Computed values

Formula & Space group & System & Method & Remark & log10 of the vacancy concentration per host atom required to trap 50% of the Cl at 100 °C & log10 of the vacancy concentration per host atom required to trap 50% of the Cl at 400 °C & log10 of the vacancy concentration per host atom required to trap 50% of the Cl at 800 °C \\
\hline
ruthenium oxide RuO2 & P42/mnm & Cl at a vacancy trap on the O sublattice & r2SCAN+rVV10 on rescaled r2SCAN geometries & not checked against measurements; run without spin, though r2SCAN would give the crystal moments & -87.2 & -48.3 & -30.2 \\
IrO2 & P42/mnm & Cl trapped at a vacancy of Ir & PBEsol on rescaled r2SCAN geometries & not checked against measurements & -55.1 & -30.4 & -19.0 \\
molybdenum silicide Mo3Si & Pm-3n & Cl at a vacancy trap on the Si sublattice & RPBE on rescaled r2SCAN geometries & not checked against measurements & -80.8 & -45.5 & -29.1 \\